Computed values

1. rutile titanium dioxide (#136), Rh replacing Ti (RhTi), charge +2, spin 3/2, about C2 symmetry, nucleus: Ti with 6 O at 1.80 to 2.19 Å, 3.07 Å from the atom with the most spin, mean of 2 alike: DD-PBE0 on HSE06 geometries (remark: hardly checked against measurements for such a metal; the ground state is unsure) isotropic hyperfine parameter a for ⁴⁷Ti -2.19 MHz, dipolar hyperfine constant T for ⁴⁷Ti (A∥ = a_iso + 2T) -0.61 MHz
2. Co(acac)3 adsorbed on Si-terminated CoSi2(111) precovered with 4.0 I per nm², 1.49 nm² cell, acac: acetylacetonate: rev-vdW-DF2 (remark: this method missed its lab check on clean surfaces) E_ads (negative if bound) -1.01 eV
3. polar Pca2₁ phase of Hf0.5Zr0.5O2 with 12.5 cat.% Tm and compensating vacancies on 3.12% of O sites, fully relaxed Hf14Zr14Tm4O62 supercell, one special quasi-random structure: LDA mean static dielectric constant at fixed strain 24.9, clamped static relative permittivity along a (long axis) 20.8, ε22(0), electronic plus ionic, at fixed strain 24.8, clamped static relative permittivity along the polar axis c 29.2
4. bare TiN(100), Si atom (bonded to 2 F, and to N of the surface) of intact adsorbed SiF2, coverage 0.86 per nm²: RPBE ΔSCF on r2SCAN+rVV10 geometries (remark: not checked against measurements) Si 2p3/2 BE shift from Si with 2 bonded F neighbors in SiF2 vapor (WF of the adsorbate-free surface added) -6.07 eV
5. amorphous indium zinc oxide with an atomic In:Zn ratio of 1:3, O atom (bonded to 1 In and 3 Zn; 3.41 Å from the defect) at interstitial H (charge -1; as a hydroxyl; nearest metals Zn at 2.5 Å, Zn at 2.6 Å, Zn at 2.7 Å, Zn at 2.7 Å and Zn at 2.8 Å): r²SCAN (remark: such values missed their lab check; a learned potential made the glass; it may ionize in a larger cell; metals trap two of the electrons, and in HSE06 such forms are almost never as stable as charge +1; includes a lasting rearrangement of the glass; the sign means little, as η is near 1) ¹⁷O quadrupole coupling constant (C_Q) -1.79 MHz, quadrupolar asymmetry parameter ηQ 0.96
6. cadmium telluride (CdTe), Ag-vacancy pair (AgCd–VTe), charge +1, atom: Ag with 3 Te at 2.71 Å, part of the defect: HSE06 ΔSCF on r2SCAN geometries (remark: such values missed their lab check, which had only other elements) Ag 3d core-level shift with respect to Ag_Cd in the -1 charge state 0.85 eV
7. the reaction Cu(hfac)(cod)* → Cu(cyclo[CH2CH2CHCHCH2CHCHCH])(hfac)* + H* on Al-terminated θ-CuAl2(001) precovered with 1.6 CH3CH(CH2)CH3 per nm², 1.83 nm² cell, cod: 1,5-cyclooctadiene, hfac: hexafluoroacetylacetonate: optB88-vdW//rev-vdW-DF2 (remark: the same calculation in rev-vdW-DF2 missed its lab check on clean surfaces' barriers; the layer has a lower arrangement that the search missed) ETS relative to the gas-phase reactant -2.43 eV
8. gaseous Hf(OMe)4(AsH3), name: (arsine)tetramethoxohafnium: G0W0@ωB97X-D3(BJ)//ωB97X-D3(BJ) (remark: not checked against measurements) vertical ionization energy from occupied level 1 (counted from the HOMO, degenerate levels as one) 9.5 eV, vertical ionization energy from occupied level 2 (counted from the HOMO, degenerate levels as one) 9.8 eV, vertical ionization energy from occupied level 3 (counted from the HOMO, degenerate levels as one) 10.4 eV, vertical ionization energy from occupied level 4 (counted from the HOMO, degenerate levels as one) 10.9 eV, vertical ionization energy from occupied level 5 (counted from the HOMO, degenerate levels as one) 11.3 eV, vertical ionization energy from occupied level 6 (counted from the HOMO, degenerate levels as one) 13.4 eV
9. MgZn7Se8 (F-43m), Pb on Mg's site, an ordered alloy: r²SCAN net atomic charge of Pb from Bader analysis, defect charge state +2 1.01 e, net atomic charge of Pb from Bader analysis, defect charge state +1 0.93 e, net atomic charge of Pb from Bader analysis, defect charge state 0 0.89 e
10. amorphous oxide with a metal composition of In:Ga:Zn = 2:1:2, O atom (bonded to 2 In and 1 Zn; 2.79 Å from the defect) at an O vacancy holding one H (charge +1; as H on metal; the missing O was bonded to 1 In, 1 Ga and 1 Zn; nearest metals Ga at 1.7 Å, In at 2.3 Å, Zn at 2.4 Å, In at 3.3 Å and Zn at 3.3 Å): r²SCAN (remark: not checked against measurements; a learned potential made the glass; without the cell's charged background, about 0.2 eV higher per unit of positive charge; with the core hole its sign may differ) initial-state O 1s core-level shift (CLS) from the mean O binding energy in the defect-free film -0.06 eV, initial-state O 1s core-level binding energy shift relative to the same atom in the defect-free structure -0.18 eV
11. N-covered Rh(100) at a coverage of 3.5 N atoms/nm², starting from the clean surface, removal of one surface atom as Rh(g), 1.15 nm² slab cell: rev-vdW-DF2//r2SCAN+rVV10 (remark: not checked against measurements; an upper bound) ΔE_rem (minimum over sites found, any ligands supplied by the surface) 6.64 eV
12. fluorinated monoclinic HfO2(001), with 7.6 bridging F per nm², surface Hf atom (bonded to 4 O and 2 F, and to Cl of the adsorbate; 1.1 Å below the adsorbate-free surface's top heavy atom) beside reacted SiCl4 (split into Cl3Si (on Hf and O) and Cl (on Hf)), coverage 0.95 per nm²: r2SCAN+rVV10 (remark: one of several forms of this termination; the surface is metastable, as it has a lower form; other products may be lower) smallest bond length d(Hf–O) 1.92 angstrom, longest Hf-O bond distance 2.23 angstrom, smallest bond length d(Hf–F) 2.09 angstrom, longest Hf-F bond distance 2.16 angstrom, distance from surface Hf to the bonded Cl atom of the adsorbate 2.81 angstrom
13. amorphous gallium zinc oxide with an atomic Ga:Zn ratio of 1:1, O atom (bonded to 2 Ga and 1 Zn; 2.34 Å from the defect) at an O vacancy (charge 0; the missing O was bonded to 1 Ga and 3 Zn; nearest metals Zn at 1.4 Å, Zn at 1.8 Å, Zn at 2.1 Å, Ga at 2.2 Å and Ga at 3.5 Å): LAK on r2SCAN geometries (remark: such values missed their lab check; a learned potential made the glass) ¹⁷O quadrupole coupling constant (C_Q) 4.40 MHz
14. aqueous oxidation of the Si-H bond of Si(CH3)3-H (a cluster model of hydrogen-rich SiC or SiCO) by H2O2, oxidation by a one-step mechanism, 1 mol dm⁻³ etchant, 3 explicit water molecules added: DLPNO-CCSD(T)/CBS//B3LYP-D4 plus ωB97M-V/SMD solvation (remark: this method missed its lab check; B3LYP-D4 and ωB97M-V disagree, so the saddle may be misplaced) ΔG‡ at 25 °C (maximum rise in G from the reactants or any prior minimum) 140.9 kJ mol⁻¹, log10 of the Eyring rate constant per bond (s⁻¹) at 25 °C and 1 M etchant -11.9
15. beta-silicon nitride, vacancy-H pair (V_N–H_i), N site with 3 Si ligands, mean bond length 1.74 Å, net spin moment 0 μB when the charge is 0 and 1 μB when it is -1, metastable geometry at charge 0: HISS (remark: one charge is never the lowest (negative U); this method missed its lab check) trap level Et − Ev (0/1-) 4.56 eV, trap depth Ec − Et (0/1-) 2.06 eV
16. amorphous In-Ga oxide (In:Ga = 3:1), In atom (bonded to 6 O; 2.70 Å from the defect) at interstitial H (charge +1; as a hydroxyl; nearest metals Ga at 2.5 Å, In at 2.5 Å, Ga at 2.7 Å, In at 2.7 Å and Ga at 3.0 Å): r²SCAN (remark: such values missed their lab check, which had only other elements; a learned potential made the glass; includes a lasting rearrangement of the glass) ¹¹⁵In quadrupolar coupling constant C_Q -206 MHz, quadrupolar asymmetry parameter ηQ 0.53